* (112̄0)-oriented wurtzite aluminium antimonide surface, 10.9 Å thick film: HSE06@PBE theoretical lowest direct band-gap energy E_dir 1.881 eV [measured: bulk AlSb (zincblende, F-43m): smallest direct gap 2.4 eV]
* rhombohedral PtTe [R3̄m, #166], ultrathin sheet, 2 ML: LDA (VWN)+SOC DOS within ~0.2 eV of E_F 0.476 states/eV per atom
* rhombohedral Bi₂AlGaO₆ [R3, #146]: hybrid DFT (HSE06) theoretical bandgap 4.21 eV
* monoclinic SiGe₅N₈ [Pm, #6], neutral Cu interstitial defect, 28-atom supercell, elemental reference states: DFT-LDA (remark: doubtful: it includes the strain energy of another functional's geometry) defect formation enthalpy ΔH_f 3.47 eV